Simulation summary

Formula & Symmetry & Case & Functional & Remark & Relaxation volume at charge +1, Fermi level at the top of the valence band [Å3] & Relaxation volume for q = +1, E$_{F}$ at the CBM [Å3] & Minimum dE_f/dε over defect orientations for biaxial tensile strain in the (001) plane, q = +1, E$_{F}$ at the VBM [meV/%] & Largest (most positive) strain derivative of the formation energy among defect orientations, (001) biaxial tension, charge state +1, Fermi level at the valence band maximum [meV/%] & Minimum ∂E$_{form}$/∂ε over orientations, uniaxial tension along [110] with lateral relaxation, charge state +1, Fermi level at E$_{v}$ [meV/%] & Maximum strain derivative of the defect formation energy over orientations, uniaxial tension along [110], charge state +1, Fermi level at the VBM [meV/%] \\
\hline
bixbyite indium oxide & Ia$\bar{3}$, No. 206 & H–Ga defect pair (H$_\text{i}$–Ga$_\text{In}$), ground-state configuration in each charge state & r²SCAN & not checked against measurements & -4.1 & 1.3 & 22 & 67 & -2 & 40 \\